Computed values

[r2SCAN ΔSCF on r2SCAN+rVV10 geometries] dimerized (100) surface of Si0.5Ge0.5 with (2×1) periodicity and one hydrogen atom adsorbed on each dimer atom, surface Si atom (bonded to Si and 2 Ge, and to Ga of the adsorbate; level with the adsorbate-free surface's top heavy atom) beside the adsorbed product of the step Si-H* + GaMe3 → Si-GaMe2* + CH4, areal coverage of 0.82 per square nanometer (remark: its lab check passed, but had no case like this; one random arrangement of the alloy; the product may have lower forms): Si 2p3/2 core-level binding energy (CLBE, from the surface's pre-adsorption vacuum level, aligned to one measured peak) = 103.76 eV, Si 2p3/2 core-level shift with respect to the substrate line = -0.19 eV, Si 2p3/2 XPS shift due to initial-state effects, measured from the substrate's own peak = -0.25 eV, core-hole screening contribution to the Si 2p3/2 BE shift relative to the substrate signal = 0.06 eV
[r2SCAN ΔSCF on r2SCAN+rVV10 geometries] bare β-Si3N4 (0001) surface, surface Si atom (bonded to 3 N, and to N of the adsorbate; 0.3 Å below the adsorbate-free surface's top heavy atom) beside reacted SiMe3(NHSiMe3) (split into C5H16NSi2 (on N and Si) and CH3 (on Si)), areal coverage of 0.67 per square nanometer (remark: its lab check passed, but had no case like this; the surface is metastable, as it has a lower form; other products may be lower): Si 2p3/2 core-level binding energy (CLBE, from the surface's pre-adsorption vacuum level, aligned to one measured peak) = 106.87 eV, Si 2p3/2 core-level shift with respect to the substrate line = 0.06 eV, Si 2p3/2 XPS shift due to initial-state effects, measured from the substrate's own peak = 0.07 eV, core-hole screening contribution to the Si 2p3/2 BE shift relative to the substrate signal = -0.01 eV